Formula & Symmetry & Case & Functional & Remark & Quadrupole coupling eQVzz/h of ⁹¹Zr [MHz] & Field-gradient asymmetry η \\
\hline
monoclinic ZrO2 & P21/c & Ca on Zr's site next to F on O's site, charge 0, spin 1/2, on the O site with 3 Zr at a mean 2.09 Å, about C1 symmetry, nucleus: Zr with 7 O at 2.05 to 2.30 Å, 4.03 Å from the atom with the most spin & HSE06 & this charge is never the stable one; the sign means little, as η is near 1 & 25.0 & 0.91 \\